First-principles data

Ti3Ru4Ir2Al3 in P-3m1 / PBEsol (remark: doubtful: the average over energy may be far from the value at the Fermi level itself, and can even change the other way) / average DOS within approximately ±0.4 eV of the Fermi level: 0.500 states/eV per atom
post-perovskite Fe2O3 in Cmcm, ε_biax = +2.4% in the (010) plane, all other strains zero / PBEsol / average DOS within approximately ±0.2 eV of the Fermi level: 0.961 states/eV per atom / spin polarisation near the Fermi level: -97.87 % / maximum local spin moment: 3.728 μB; vs expt.: unstrained Fe2O3 (α, corundum, R-3c): ordered moment 5 μB (for Fe)
LaTaN2O in Fmmm, +1.5% biaxial strain in the (100) plane / HSE06 / volume: 13 Å^3/atom
La2CoNiCu2Si4 in P4mm, +3% biaxial strain in the (110) plane, other dimensions held / PET-OMat-S (machine-learned potential) / strain energy per atom: 21.70 meV atom⁻¹ / average in-plane stress (σxx + σyy)/2 (tensile > 0): 6.547 GPa